Simulation summary

| Formula | Symmetry | Method | Result |
|---|---|---|---|
| BaLaCuTe2Se | Cmcm | r2SCAN+rVV10 | mean vibrational wavenumber of the Ba sublattice 79 cm^-1; mean vibrational wavenumber of the La sublattice 111 cm^-1; mean vibrational wavenumber of the Cu sublattice 90 cm^-1; mean vibrational wavenumber of the Te sublattice 100 cm^-1; mean vibrational wavenumber of the Se sublattice 130 cm^-1 |
| CaF6SrV | P-31c | r2SCAN+U | mean vibrational wavenumber of the Sr sublattice 137 cm^-1; mean vibrational wavenumber of the Ca sublattice 239 cm^-1; mean vibrational wavenumber of the V sublattice 260 cm^-1; mean vibrational wavenumber of the F sublattice 260 cm^-1 |
| MgCo2O4 | Fd-3m | r2SCAN+U | mean vibrational wavenumber of the Mg sublattice 366 cm^-1; mean vibrational wavenumber of the Co sublattice 356 cm^-1; mean vibrational wavenumber of the O sublattice 534 cm^-1 |
| Mo2Se3Te | P3m1 | r2SCAN+rVV10 | mean vibrational wavenumber of the Mo sublattice 223 cm^-1; mean vibrational wavenumber of the Te sublattice 144 cm^-1; mean vibrational wavenumber of the Se sublattice 186 cm^-1 |
| ε-magnesium hydroxyphosphate | - | r2SCAN meta-GGA | mean vibrational wavenumber of the Mg sublattice 328 cm^-1; mean vibrational wavenumber of the H sublattice 1683 cm^-1; mean vibrational wavenumber of the P sublattice 659 cm^-1; mean vibrational wavenumber of the O sublattice 502 cm^-1 |
| F6RuSr | P-1 | r2SCAN meta-GGA | mean vibrational wavenumber of the Sr sublattice 103 cm^-1; mean vibrational wavenumber of the Ru sublattice 275 cm^-1; mean vibrational wavenumber of the F sublattice 307 cm^-1 |
| AgAsO2 | C2 | r2SCAN meta-GGA | mean vibrational wavenumber of the Ag sublattice 86 cm^-1; mean vibrational wavenumber of the As sublattice 247 cm^-1; mean vibrational wavenumber of the O sublattice 418 cm^-1 |
| scandium aluminate | P2_1/m | r2SCAN meta-GGA | mean vibrational wavenumber of the Sc sublattice 297 cm^-1; mean vibrational wavenumber of the Al sublattice 453 cm^-1; mean vibrational wavenumber of the O sublattice 480 cm^-1 |